Computed values

MgZn2S3 in Cmc21, orthorhombic / r²SCAN / rms displacement at 298 K (S, a) 0.095 Å / rms displacement at 298 K (S, b) 0.095 Å / rms displacement at 298 K (S, c) 0.097 Å
rhombohedral CsGeCl3 in R3m / r2SCAN+rVV10 / mean phonon frequency (Cs) 41 cm-1 / mean phonon frequency (Ge) 143 cm-1 / mean phonon frequency (Cl) 127 cm-1
Cs2ZnRu(CN)6 in Fm-3m, cubic / r²SCAN (remark: has imaginary modes) / most imaginary phonon frequency -33 cm-1 / highest phonon frequency 2212 cm-1
GeRuTe in P21/c, monoclinic, at 300 K / r²SCAN / frequency below which heat is carried in 100 nm grains (50%) 90 cm-1 / frequency below which heat is carried in 100 nm grains (90%) 168 cm-1
barium orthogermanate (Ba2GeO4) in Pnma, orthorhombic, at 300 K / r²SCAN / frequency below which heat is carried in 100 nm grains (50%) 43 cm-1 / frequency below which heat is carried in 100 nm grains (90%) 180 cm-1
LaY2In3Te6 in C2/m, monoclinic, mobile holes (h⁺) / HSE06+SOC / Seebeck coefficient at 900 K (doping 1e+18 per cm³) 80 μV/K / Seebeck coefficient at 900 K (doping 1e+19 per cm³) 134 μV/K / Seebeck coefficient at 900 K (doping 1e+20 per cm³) 79 μV/K
Ca4AsNSe in I4mm, holes / r2SCAN+SOC / Seebeck coefficient at 300 K (doping 1e+18 per cm³) 456 μV/K / Seebeck coefficient at 300 K (doping 1e+19 per cm³) 268 μV/K / Seebeck coefficient at 300 K (doping 1e+20 per cm³) 121 μV/K / Seebeck coefficient at 300 K (doping 1e+21 per cm³) 39 μV/K
RhHf2N2 in I4/mmm, tetragonal / PBEsol+SOC / superconducting temperature at other mu star (0.10) 0.25 K / superconducting temperature at other mu star (0.16) 0.00 K